We ran r²SCAN+rVV10 on F4SnSr (space group P4/nmm) and found that its V/N is 15.3 Å^3/atom.